First-principles data

Q: What does TM give for tetragonal Fe4RuV5 in #123 (remark: doubtful: it includes the strain energy of another functional's geometry)?
A: The formation energy is -0.16 eV per atom.

Q: What does r²SCAN give for the (001) surface of orthorhombic Ca2Na3O6Ta in #70 (thickness t = 14.6 Å)?
A: The electron affinity is 0.71 eV.

Task: estimate the BEEF-vdW result for tetragonal RuTa2 in #123.
Answer: formation energy -0.28 eV per atom

Task: estimate the LDA result for the neutral Pb self-interstitial (Pb_i) in orthorhombic Pb4S3Se in #42 (calculated in a cell of 32 atoms).
Answer: theoretical gap between filled and empty levels 0.000 eV

Q: What does optB86b-vdW+SOC give for the (11-20) surface of U2AsN2 in P-3m1 (5.7 Å film) (remark: doubtful: the cells may be in different spin or electronic states, so their differences needn't come from the stated change)?
A: The net magnetic moment is 0.39 μB per atom.

Q: What does PBEsol+D3 give for K3AgAu2As2 in C2/m?
A: The hole mass (harmonic mean over directions) is 0.269 m_e and the energy of mixing from K3Au3As2 and K3Ag3As2 in the R-3m structure is -6.319 meV/atom.

Task: estimate the HSE06 result for hexagonal CsVCl3 in P63/mmc (remark: not the ground state).
Answer: lattice constant a 7.361 Å, lattice constant c 6.263 Å, density 3.280 g/cm³, mean distance to the nearest neighbour 2.737 Å and shortest distance between two atoms 2.501 Å
Experiment gives it a = 7.23, c = 6.03 Å (hexagonal, CsNiCl3 type).

Q: What does HSE12 give for the (110) surface of WCr in Pm-3m (4.2 Å film)?
A: The theoretical band gap is 0.00 eV.

Task: estimate the PET-MAD-S 1.6 (machine-learned potential) result for monoclinic LiMgN3SiSr in #12.
Answer: formation energy -1.18 eV per atom

Q: What does HSE06 give for monoclinic K2PbSe4Zr in #10?
A: The theoretical widest gap near the Fermi level is 1.009 eV and the theoretical gap between filled and empty levels is 1.009 eV.

Task: estimate the r2SCAN+SOC result for the (11-20) surface of rhombohedral CMoTi in #160 (thickness t = 7.5 Å).
Answer: work function 3.32 eV

Q: What does r²SCAN give for monoclinic O12Ru2Y5 in #12?
A: The mean electron effective mass is 1.30 electron masses.

Q: What does LDA give for La2IrNi4Sb3 in P-4m2 (remark: doubtful: it includes the strain energy of another functional's geometry)?
A: The formation energy is -0.59 eV per atom.

Q: What does PBEsol give for Be2Cu4Sn2PS7 in Imm2 (close pair) (remark: doubtful)?
A: The interaction energy of the pair (negative for attraction) is 0.112 eV.

Q: What does HSE06 give for trigonal MoTa2Ti6 in #147?
A: The theoretical band gap is 0.00 eV.

Task: estimate the r²SCAN result for Al replacing B (Al_B) in monoclinic BLaS3 in #12 (sublattice concentration 1/8).
Answer: lattice constant a 10.64 Å, lattice constant b 8.369 Å, lattice constant c 4.537 Å, mean distance from the doped site to its 4 nearest neighbours 2.195 Å and change in volume per atom 2.666 %

Task: estimate the PBEsol result for Pt replacing Ta (Pt_Ta) in A15 AuTa3 (sublattice concentration 1/24).
Answer: substitution energy -0.85 eV

Task: estimate the HSE06 result for orthorhombic BaS3Te in #62.
Answer: lattice constant a 7.542 Å, lattice constant b 6.967 Å and lattice constant c 11.08 Å

Q: What does HSE03 give for the (001) surface of orthorhombic C3FeLa3 in #63 (thickness t = 13.6 Å) (remark: doubtful)?
A: The work function is 2.97 eV.

Q: What does PBEsol give for Ru replacing Al (Ru_Al) in chalcopyrite AlCuSe2 in #122 (sublattice concentration 1/10)?
A: The net spin moment of the cell is 1 μB and the largest spin moment on one atom is 0.574 μB.

Q: What does PBEsol give for the (11-20) surface of GaAlP2 in R-3m (5.8 Å film)?
A: The surface energy is 1.04 J/m².

Task: estimate the PBEsol result for neutral Fe on the Sc site (Fe_Sc) (20-fold site) in rhombohedral Fe3Sc in #166 (36-atom cell, Fe-rich growth conditions).
Answer: formation energy 1.94 eV

Q: What does r²SCAN give for tetragonal K3NiO2 in #136?
A: The largest spin moment on one atom is 0.845 μB.

Q: What does HSE06 give for Co substituting for Fe in Ca2LaFeO6 in R-3 (1 in 4) (remark: not the ground state; doubtful: it includes the strain energy of another functional's geometry)?
A: The substitution energy is 1.85 eV.

Task: estimate the PBEsol result for Sn3Ge5S2Se4Te2 in I4mm.
Answer: volume 24.4 Å³ per atom

Task: estimate the MEAM (force field) result for the (001) surface of orthorhombic TiV3 in #63 (thickness t = 6.3 Å).
Answer: surface energy 2.54 J/m²

Task: estimate the rMS-RPBEl result for the (001) surface of cubic CaPtSi in #198 (thickness t = 9.5 Å).
Answer: work function 3.61 eV

Task: estimate the PET-OMat-S (machine-learned potential) result for the (110) surface of orthorhombic CeSe3Yb in #63 (thickness t = 15.2 Å).
Answer: surface energy 0.68 J/m²

Task: estimate the HSE06 result for the (11-20) surface of CdHgS2 in P3m1 (8.3 Å film).
Answer: theoretical band gap 2.25 eV

Task: estimate the HSE06 result for the (110) surface of cubic Mo3Nb in #225 (thickness t = 6.7 Å) (remark: doubtful: it includes the strain energy of another functional's geometry).
Answer: surface energy 3.28 J/m²

Q: What does PET-MAD-S 1.6 (machine-learned potential) give for tetragonal PdRhTi4 in #123?
A: The volume is 15.6 Å³ per atom.

Q: What does HSE06 give for Al replacing Ge (Al_Ge) in orthorhombic Bi2Ge2MgPt7 in #69 (sublattice concentration 1/4)?
A: The substitution energy is -0.17 eV.